DFT results

At the RPBE level, Zr at the Σ5 (210)[001] symmetric tilt grain boundary in bcc Mo (one solute atom per 0.89 nm²) (remark: the same calculation in r2SCAN missed its lab check) shows a minimum segregation energy over all sites, relative to a substitutional site in bulk Mo (negative if bound) of -0.68 eV.